DFT (r2SCAN) predicts that a V_O–H complex near the Si(001)/Si4O5N2 interface (0.3 Å from interface 1 on the amorphous Si4O5N2 side) (remark: one site in one model; not checked against measurements) has a binding energy (positive if bound) relative to interstitial H 4.3 Å into the amorphous Si4O5N2 (Fermi level at the VBM of Si) of 1.04 eV and a binding energy (positive if bound) relative to interstitial H 4.3 Å into the amorphous Si4O5N2 (Fermi level at mid-gap of Si) of 0.95 eV.